Simulation summary

sapphire (Al$_{2}$O$_{3}$), (Cl$_{O}$ + N$_{O}$) complex, charge +1, spin 1/2, about C1 symmetry, nucleus: Cl with 4 Al at 2.15 to 2.32 Å, part of the defect, 2.61 Å from the atom with the most spin | r2SCAN on HSE06 geometries (remark: the isotropic part lacks core polarization; in a test radical the isotropic part was over 25% off the all-electron value) | ³⁵Cl isotropic HFCC: 36.6 MHz | axial part b of the chlorine-35 hyperfine interaction (where A∥ = a + 2b): 10.7 MHz
4H-SiC in P6$_{3}$mc, (As$_{Si}$ + Cl$_{C}$) complex, 4H polytype, charge +1, spin 1/2, on the hexagonal site of C and the hexagonal site of Si, about Cs symmetry, nucleus: Cl with 3 Si at 2.20 to 2.45 Å, part of the defect, 2.45 Å from the atom with the most spin | PBEsol on HSE06 geometries (remark: the isotropic part lacks core polarization; in a test radical the isotropic part was over 25% off the all-electron value) | ³⁵Cl isotropic HFCC: 78.5 MHz | axial part b of the chlorine-35 hyperfine interaction (where A∥ = a + 2b): 2.19 MHz
monoclinic ZrO$_{2}$, (Cl$_{O}$ + F$_{O}$) complex, charge -1, spin 1/2, on the O site with 3 Zr at a mean 2.09 Å and the O site with 3 Zr at a mean 2.09 Å, about C1 symmetry, nucleus: Cl with 4 Zr at 2.41 to 3.04 Å, 1 F at 2.64 Å and 3 O at 2.64 to 2.76 Å, part of the defect, 2.49 Å from the atom with the most spin | DD-PBE0 on HSE06 geometries (remark: this charge is never the stable one; the isotropic part lacks core polarization) | ³⁵Cl isotropic HFCC: -0.82 MHz | axial part b of the chlorine-35 hyperfine interaction (where A∥ = a + 2b): 0.52 MHz